Crystal; Symmetry; System; Functional; Remark; Result
gaseous CH3C(CH2)OH; -; -; PBE0-D3(BJ); -; "nearest-neighbour C–H distance 1.080 Å; d_max(C-H) 1.09 Å; shortest C-C distance 1.330 Å; length of the longest C-C bond 1.49 Å; C-O bond length 1.36 Å; O-H bond length 0.96 Å"
α-cristobalite SiO2 (101) with silanol number α_OH = 4.9 nm⁻² (single silanols); -; "C atom (in C6H17N2OZr; bonded to 3 H and C; one of 2 alike) of the adsorbed product of the step O-Zr(NEtMe)3* + H2O → O-Zr(NEtMe)2(OH)* + HNEtMe (earlier: Zr(NEtMe)4 binds at O-H and loses NEtMe as HNEtMe), coverage 0.61 per nm²"; HSE06 ΔSCF on r2SCAN+rVV10 geometries; "not checked against measurements; the product may have lower forms"; core-level C 1s binding-energy shift (relative to C bonded to 3 H and C in gaseous Zr(NEtMe)4) -0.38 eV
vapor-phase conversion of TaBr5 and AlH3 into TaHBr4 and AlH2Br by exchange of ligands; -; -; r2SCAN-D4//ωB97X-D3(BJ); not checked against measurements; ΔH_TS (298 K, singlet, step 2 of 2, vs. separated reactants) -95.9 kJ mol⁻¹
SiMe3(NHSiMe3) adsorbed on bare RuO2(110); -; coverage 0.85 per nm², intact; r2SCAN+rVV10; "the slab's magnetism is unchecked; the slab's magnetism is probably much exaggerated"; "sum of the net atomic Bader charges over the adsorbate 0.32 e; adsorption-induced work function change -1.21 eV; absolute Hirshfeld spin moment of the adsorbate 0.00 μB"
amorphous Al2O3 with 7.2 OH per nm²; -; reaction O-H* + Ru(EtCp)(dmpd) → O-Ru(EtCp)* + Hdmpd (Ru(EtCp)(dmpd) = (2,4-dimethylpentadienyl)(ethylcyclopentadienyl)ruthenium), 1.11 nm² cell, gas at 10 Pa; transition-state theory on optB88-vdW//r2SCAN+rVV10; "r2SCAN+rVV10 missed its lab check on sticking probabilities; crowded by its periodic images; one patch of a glass that a learned potential made; the slab has a lower form"; "Arrhenius activation energy at 250 °C, relative to the adsorbed state 1.18 eV; log k (base 10, k in s⁻¹) for the surface reaction from the adsorbed state at 250 °C 0.3; log k_b (base 10, backward reaction, s⁻¹) at 250 °C 9.1; log10 of the fraction of impinging molecules that react at 250 °C -5.4"
amorphous indium-gallium oxide (2:1 In:Ga); -; "O atom (bonded to 1 In and 2 Ga; 3.02 Å from the defect) at an O vacancy (charge 0; the missing O was bonded to 2 In and 1 Ga; nearest metals In at 1.7 Å, In at 1.7 Å, Ga at 2.6 Å, Ga at 3.1 Å and Ga at 3.3 Å)"; LAK on r2SCAN geometries; "such values missed their lab check; a learned potential made the glass; it may ionize in a larger cell"; NQCC C_Q for ¹⁷O 4.85 MHz
CpAl(CH3CH(CH2)CH3)2 on Al/Rh-terminated RhAl(110); -; -; detailed balance with unit sticking on optB88-vdW//rev-vdW-DF2; "the same calculation in rev-vdW-DF2 missed its lab check on binding energies; some starts fell apart, so it may be short-lived"; "log10 of the rate constant for desorption in s⁻¹ at 200 °C -6.4; log10 of the rate constant for desorption in s⁻¹ at 300 °C -1.7; log10 of the rate constant for desorption in s⁻¹ at 400 °C 1.5"
HfCp2Me2 adsorbed on amorphous Si3N4 with 4.3 NH2 and 4.3 NH per nm²; -; coverage 0.86 per nm², intact; ωB97M-V//r2SCAN+rVV10; "not checked against measurements; one small patch, and a learned potential made the glass; the surface is metastable, as it has a lower form"; E_ads (negative for stable adsorption) -0.98 eV
reaction Al(CH3CH(CH2)CH3)(EtCp)* → Al(EtCp)* + CH3CH(CH2)CH3* on Al/Ir-terminated IrAl(110); -; -; harmonic transition-state theory on rev-vdW-DF2; "this method missed its lab check on barriers; a much lower path may exist"; "base-10 logarithm of the forward reaction rate constant in s⁻¹ at 200 °C -3.2; base-10 logarithm of the forward reaction rate constant in s⁻¹ at 300 °C -0.1; base-10 logarithm of the forward reaction rate constant in s⁻¹ at 400 °C 2.0; log10 of the reverse rate constant in s⁻¹ at 300 °C, per site at unit coverages 0.6"
the reaction AlH3(N(CH3)3)(g) + MoO2Br2(g) → Mo(s) + 1/2 AlBr3(g) + 1/2 AlBr(g) + HCN(g) + 2 CO(g) + 11/2 H2(g); -; -; r2SCAN+rVV10//rev-vdW-DF2; this method missed its lab check, putting depositions too far uphill; "reaction energy from total electronic energies 6.07 eV; ΔG at 200 °C with each gas at 1 bar 0.22 eV; ΔG at 300 °C with each gas at 1 bar -0.78 eV; ΔG at 400 °C with each gas at 1 bar -1.79 eV"
C54-TiSi2; -; Ti-vacancy-assisted migration of Ti-site Pd, path: the lowest for long-range travel; RPBE; "a rival form or path lies close; not checked against measurements"; "activation volume for migration (positive when the barrier increases with pressure) 9.6 Å3; rate of change of the diffusion barrier with equibiaxial tensile strain in the (001) plane -132 meV/%; strain coefficient of the migration energy under uniaxial tension along [100] -73 meV/%"
Si dangling bond (backed by two Si and one O) with added F near the interface of SiO2 on Si(001) (model 3); -; 0.8 Å into the Si from interface 2; HSE06 hybrid DFT; "one site in one model; the site was built around H, so may be tight; a lower structure may be missing; not checked against measurements"; "energy change on passivation, with atoms exchanged with F2 molecules and the Fermi level at the centre of the silicon band gap (negative if energy is released) -4.86 eV; energy change on passivation by HF, giving off 1/2 H2, with the Fermi level at the centre of the silicon band gap (negative if energy is released) -1.95 eV"
gas-phase dissociative ionization e⁻ + SnF4(NCMe) → SnF4⁺ + MeCN + 2 e⁻; -; NCMe: acetonitrile; ωB97M-V//ωB97X-D3(BJ); not checked against measurements; thermodynamic threshold energy at 0 K 14.79 eV
RhSi; Pnma; (102) surface, outer planes as cut: Si/Rh/Rh/Si at depths of 0.0/0.6/1.1/1.7 Å, axes: 5.6 × 3.1 × 6.4 Å; rev-vdW-DF2; not checked against measurements; electron work function 4.95 eV
Fe substituting for Mo adjacent to V_S in free-standing monolayer 2H-MoS2; -; -; rev-vdW-DF2; such values missed their lab check; "ε(−1/0) − E_v 1.42 eV; E_c − ε(−1/0) 0.31 eV; ε(0/-1) vs. vacuum -4.74 eV; ε(−2/−1) − E_v 2.92 eV; E_c − ε(−2/−1) -1.19 eV; ε(-1/-2) vs. vacuum -3.24 eV"
2H-MoSe2; P6_3/mmc; P-on-Mo substitution; DD-RSH-CAM; -; "shortest P–Se separation, defect charge +1 2.37 Å; magnitude of the P displacement from its lattice site for defect charge +1 0.81 Å; shortest P–Se separation, defect charge 0 2.36 Å; magnitude of the P displacement from its lattice site for defect charge 0 0.80 Å; shortest P–Se separation, defect charge -1 2.36 Å; magnitude of the P displacement from its lattice site for defect charge -1 0.78 Å"
AlAs; -; Zr-on-Al substitution, charge +1; r2SCAN + T-matrix; "not checked against measurements; the defect's scattering is probably a little low; a weak resonance can come from the cell's size"; phonon-scattering resonance frequency f_res 2.0 THz
N2H4(a) → 2 NH2(a) over Rh(211); -; -; harmonic transition-state theory on optB88-vdW//rev-vdW-DF2; the same calculation in rev-vdW-DF2 missed its lab check on barriers; "base-10 logarithm of the forward reaction rate constant in s⁻¹ at 200 °C 10.9; base-10 logarithm of the forward reaction rate constant in s⁻¹ at 300 °C 11.4; base-10 logarithm of the forward reaction rate constant in s⁻¹ at 400 °C 11.7; log10 of the reverse rate constant in s⁻¹ at 300 °C, per site at unit coverages -8.0; log10 of the fraction of gas-phase collisions with the surface that lead to reaction at 300 °C 0.0"
polar orthorhombic (Pca21) Hf0.5Zr0.5O2 with Ga on 6.25% of the cation sites and compensating vacancies on 1.56% of the O sites; -; (111) film at +1% biaxial strain, one quasi-random Hf15Zr15Ga2O63 cell, single domain, axis 1 the long one and 3 along the polarization as counted from fluorite; DFT-LDA; not checked against measurements; "elastic stiffness C11 347 GPa; elastic stiffness C22 385 GPa; elastic stiffness C33 390 GPa; elastic stiffness C23 133 GPa; elastic stiffness C13 112 GPa; elastic stiffness C12 139 GPa"
V_S near the a-HfO2/1L-MoS2 interface; -; 1.5 Å into the monolayer MoS2 from interface 2, at a site bonded to 3 Mo, Fermi level at the VBM of monolayer MoS2, against orthorhombic S8; r2SCAN+rVV10; "one site in one model; not checked against measurements"; "E_f (q = 0) 3.03 eV; E_f (q = -2) 6.16 eV"
the gas-phase dissociation MoO2Cl2(OMe2) → MoO2Cl2 + Me2O; -; -; r2SCAN-D4//ωB97X-D3(BJ); not checked against measurements; BDE at 0 K 0.44 eV
self-trapped holes (a peroxide at charge +2) in amorphous InGaZnO4 (cooled at 270 K/ps); -; on atoms within a few Å of an O site at the top of the valence band, originally bonded to Zn at 1.95 Å, In at 2.10 Å, Ga at 2.12 Å, Ga at 2.13 Å; DD-PBE0; "a learned potential made the glass; not checked against measurements, and a related check on crystals missed; a single hole may be bound too weakly; one site in one model; includes a lasting rearrangement of the glass"; "E_c − ε(+1/+2) 1.98 eV; E_c − ε(0/+1) 2.25 eV; ε(+1/+2) − E_v 1.45 eV; ε(0/+1) − E_v 1.18 eV"
4H-SiC(0001), with one H on each top Si atom, after adsorbing 6.1 HCl per nm²; -; 0.98 nm² cell; r2SCAN+rVV10; "a rebuilt layer, which a real surface needn't reach; on the hexagonally stacked one of this polytype's two terraces"; "mean net atomic charge (Bader) of added H with 1 C neighbours 0.03 e; mean H-C bond distance for added H coordinated to 1 C 1.093 Å"
AlN in the flat-layer P6_3/mmc-type hexagonal structure (planarity imposed), 25% of cation sites occupied by B; -; stress-free, one quasi-random Al36B12N48 cell; HSE06 on r2SCAN+rVV10 geometries; this method missed its lab check; calculated electronic band gap (counting any defect levels) 4.43 eV